Computed values

Crystal & System & Functional & Mean Ag–O bond distance [Å] & Shortest O···H contact between neighbouring molecules [Å] & Shortest intermolecular H···H distance [Å] & Shortest F···H contact between neighbouring molecules [Å] & Shortest Ag···C contact between neighbouring molecules [Å] \\
\hline
solid Ag(C10H22O5)(hfac) (C10H22O5 has SMILES COCCOCCOCCOCCOC) & P21/c phase, molecular solid, 4 formula units in each primitive cell & rev-vdW-DF2 & 2.494 & 2.42 & 2.17 & 2.51 & 3.76 \\